Computed values

Q: What does r2SCAN give for hexagonal ordered Ca2NCl0.5I0.5 (No. 187) (at a pressure of 4 GPa)?
A: The atomic volume is 20 A^3/atom.

Task: estimate the r2SCAN result for orthorhombic KTlInNbTe4 (No. 23).
Answer: atomic volume 37 A^3/atom